* delafossite AgInO2 (R-3m), (01-12) surface: r²SCAN+rVV10 IP 5.53 eV